oxygen on Ni(111), after 220 L of O2 at 200 K by kinetic Monte Carlo on r2SCAN (VASP) => oxygen coverage 0.48 ML
oxygen on a monolayer of Rh on Pt(111), after 300 L of O2 at 600 K by kinetic Monte Carlo on PET-MAD (a learned potential) => oxygen coverage 0.85 ML
oxygen on the (111) face of copper after a 30-langmuir dose of O2 at 400 K by kinetic Monte Carlo on the mean of r2SCAN and BEEF-vdW (remark: a bulk oxide is more stable; a saddle wasn't confirmed) => oxygen coverage 0.22 ML
oxygen on a monolayer of Pd on Ru(0001), after 1 L of O2 at 700 K by kinetic Monte Carlo on the mean of r2SCAN and BEEF-vdW => oxygen coverage 0.00 ML